compound & case & method & remark & switching barrier E$_{b}$ [meV per formula unit] \\
\hline
wurtzite Al$_{0.75}$Sc$_{0.25}$N with 8.33% Zn and 8.33% Zr on the cation sublattice & fully relaxed, one Al$_{28}$Sc$_{12}$Zr$_{4}$Zn$_{4}$N$_{48}$ SQS, lowest unconstrained polarization switching pathway found for 48 f.u. & r²SCAN & not checked against measurements & 69.3 \\
Pca21 ZrO$_{2}$ with N replacing 1.56% of the anions and F replacing 1.56% of the anions & homogeneous switching via polar/spacer layer exchange, stress-free Zr$_{32}$O$_{62}$NF cell & HSE06 on r2SCAN+rVV10 geometries & not checked against measurements & 52.8 \\
wurtzite AlN with Zn on 16.7% of the cation sites and Hf on 16.7% of the cation sites & (0001) film at +1% biaxial strain, one quasi-random Al32Zn8Hf8N48 cell, lowest unconstrained path found for polarization reversal in 48 formula units & GGA-PBEsol & not checked against measurements & 65.9 \\
Hf$_{0.25}$Zr$_{0.75}$O$_{2}$ (polar orthorhombic Pca2₁) doped with Y on 6.25% of the cation sublattice and charge-balanced by vacancies on 1.56% of O sites & stress-free, one SQS (Zr$_{23}$Hf$_{7}$Y$_{2}$O$_{63}$), homogeneous switching, polar layers become spacers and spacers become polar & HSE06 on r2SCAN+rVV10 geometries & not checked against measurements & 37.0 \\